Calculated properties

Task: estimate the r2SCAN+rVV10 result for PbO₂ (space group No. 62).
Answer: luminous transmittance in daylight (10 nm film) 68 %, quasi-static Q_LSPR (−ε1/ε2) at 633 nm 0.00, reflectance (633 nm) 22 % and reflectance difference between polarizations at 633 nm 3 points